Simulation summary

At the DFT (PBE) level, GeSi4 [C2/m] (+3% uniaxial strain along [010]) shows a conduction-band effective mass of 0.31 m₀.
According to SCAN, monoclinic ordered ZnGa0.5Al1.5O4 [Cm, No. 8] (+2.4% biaxial strain in the (100) plane) has a conduction-band effective mass of 0.31 m₀.
According to DFT (LDA), wurtzite CdS [P63mc, No. 186] has a conduction-band effective mass of 0.11 m₀. Measurements on it find an electron mass of 0.21 m_e (wurtzite, 300 K).
At the DFT (LDA) level, orthorhombic ordered GaP0.75As0.25 [Pmm2, No. 25] shows a conduction-band effective mass of 0.34 m₀.